First-principles data

## SiH4 adsorbed on Ni-terminated δ-Ni2Si(100) (axes b < a < c) precovered with 13.4 Si per nm², 1.05 nm² cell
optB88-vdW//rev-vdW-DF2 results
remark: the same calculation in rev-vdW-DF2 missed its lab check on clean surfaces; it binds differently on the clean surface
adsorption energy difference from the bare surface (positive if weaker): 1.21 eV

## amorphous Ru80P20 with one added Ge atom, relaxed from the largest voids, mean over sites
DFT (r2SCAN) results
remark: not checked against measurements; a learned potential made the glass
formation energy in the Ge-rich limit (bulk Ge reference): 0.25 eV

## bare Al(111) surface, band of the antisymmetric C-H stretch of CH3 bonded to Si (the higher in wavenumber of 2 such; 2 modes per cell) at the reacting site after the step SiMe3(NMe2) → SiMe3* + NMe2*, 1.1 nm² cell
r2SCAN+rVV10 results
remark: the product may have lower forms
mean bond length ⟨r⟩ of the stretching bonds: 1.092 Å
Cartesian interatomic force constant along the bond: 30.6 eV/Å²

## β-Ga2O3 in C2/m, Mn on Ga's site, charge -1, spin 5/2, on the Ga site with 6 O at a mean 2.00 Å, about Cs symmetry, nucleus: Ga with 4 O at 1.80 to 1.87 Å, 3.27 Å from the atom with the most spin, mean of 2 alike
PBEsol on HSE06 geometries results
⁶⁹Ga nuclear quadrupole coupling eQV_zz/h: -18.7 MHz
spin density integrated over the atom's Voronoi cell: 0.007 electrons

## Ta in Im-3m, No. 229, diffusion of interstitial bromine, at the highest saddle for diffusion in three dimensions, Br next to 8 Ta
DFT (r2SCAN) results
QTAIM atomic charge q(Br): -1.06 e
V_Bader(Br): 17.6 Å^3

## pristine Ag(111), ordered monolayer of the carboxylic acid C12H24O3 (R-COOH → RCOO* + ½ H2, R = 11-hydroxyundecyl)
optB88-vdW on rev-vdW-DF2 geometries results
remark: not checked against measurements; a small difference, which magnifies errors
reaction energy per additional molecule as coverage goes from 3.97 to 4.63 nm⁻² (negative if favourable): -1.4 eV
reaction energy per additional molecule as coverage goes from 4.63 to 5.56 nm⁻² (negative if favourable): -2.5 eV

## C in Fd-3m, Au on C's site, charge +1, spin 1, about C3v symmetry, nucleus: C with 4 C at 1.54 to 1.57 Å, 2.95 Å from the atom with the most spin, mean of 3 alike
hybrid DFT (HSE06) results
A(¹³C) principal value (smallest in magnitude): 5.68 MHz
¹³C hyperfine principal value A2 (intermediate in magnitude): 7.26 MHz
¹³C hyperfine tensor eigenvalue with the largest absolute value: 7.49 MHz
core-polarization contribution to the ¹³C isotropic hyperfine coupling constant: -1.01 MHz

## gaseous ZnC10H15 in the saturated vapor over solid Zn2(C5Me5)2, molecular crystal, space group P-1, 2 formula units per primitive cell
PBE0-D4//rev-vdW-DF2 results
remark: the same calculation in rev-vdW-DF2 missed its lab check on differences between like compounds; melting and decomposition are ignored; this method overstates metal-organics' vapor pressures, on average over tenfold; a very soft mode may overstate the entropy and pressure
vapour-phase mole fraction at the temperature where the vapour pressure reaches 1 Torr: 7.6e-15

## H interstitial near the Si4O5N2–Si(001) interface, 4.3 Å into the amorphous Si4O5N2 from interface 1, bonded to 1 N at charge +1, bonded to 1 Si at charge -1, Fermi level at the VBM of Si, against H2 molecules
DFT (r2SCAN) results
remark: one site in one model; its depth differs with its charge; not checked against measurements
formation energy for a defect charge of +1: 0.97 eV

## B1 MgO, copper incorporated on the magnesium sublattice, charge +1, spin 1, about Oh symmetry
r2SCAN on HSE06 geometries results
total spin population on the Cu atoms: 0.97 electrons
total spin population on the Mg atoms: 0.01 electrons
total spin population on the O atoms: 1.02 electrons

## reaction AlH3(N(CH3)3)* → AlH2(N(CH3)3)* + H* on Mo(110) precovered with 2.9 (CH3)3CN per nm², 1.75 nm² cell
rev-vdW-DF2 results
stretched Al-H bond length in the TS geometry (bond breaking): 2.10 Å
imaginary frequency of the transition state (magnitude, rigid slab): 537 cm-1
net adsorbate charge at the transition state from Bader analysis: 0.00 e
E_ZPE(TS) − E_ZPE(IS): -0.07 eV

## periodic (110) heterostructure of alternating BaTiO3 and BaSnO3 perovskite layers, 3 and 1 cation planes in turn, stress-free, space group Pmm2
HSE06 on r2SCAN+rVV10 geometries results
remark: not checked against measurements
calculated band gap: 3.84 eV

## V_Si near the interface of Hf0.5Zr0.5O2 over SiO2 on Si(001), 7.2 Å into the Si from interface 1, the upper (001) face of Si against SiO2, at a site bonded to 4 Si, Fermi level at the VBM of Si, against Si
HISS results
remark: one site in one model; not checked against measurements
formation energy for a defect charge of -2: 6.81 eV

## Ru(PF3)3* → Ru(PF3)2* + PF3* on Al/Ru-terminated RuAl(110)
harmonic transition-state theory on rev-vdW-DF2 results
remark: this method missed its lab check on barriers; a pose with a barely broken bond is lower
common logarithm of the rate constant of the back reaction in s⁻¹ per site, at 300 °C and unit coverages: 5.6

## GaSb (F-43m) with Ca on 3.12% of the Ga sites (5.5×10²⁰ cm⁻³), periodic array of neutral dopants, at the undoped r2SCAN+rVV10 lattice, site symmetry 3m, no spin-orbit coupling
DFT (r2SCAN) results
remark: not checked against measurements; another form is close in energy, and other methods may prefer it
EV − EF: 0.220 eV
conduction band edge energy measured from the Fermi level: 0.706 eV

## reactant complex of the gas-phase oxidative addition WCp2 + N2H4 → W(NH2)2Cp2, triplet
ωB97X-D3(BJ) results
molar entropy at 298 K and 1 bar referenced to the isolated reactants: -120.9 J/(mol K)
net Hirshfeld charge on the first reactant moiety: 0.05 e
α minus β electron population on the first reactant's atoms: 1.96